Simulation summary

Calculations on CH3C(O)2CHC(CH3)O* → CH3C(O)2CHC(CH2)O* + H* on Ru(10-11) with harmonic transition-state theory on RPBE//rev-vdW-DF2 yield a log₁₀ of the forward rate constant k_f (s⁻¹) at 200 °C of 10.4, a log₁₀ of the forward rate constant k_f (s⁻¹) at 300 °C of 10.9, a log₁₀ of the forward rate constant k_f (s⁻¹) at 400 °C of 11.2 and a log10 k_b (s⁻¹ per site, unit coverages) at 300 °C of 6.1.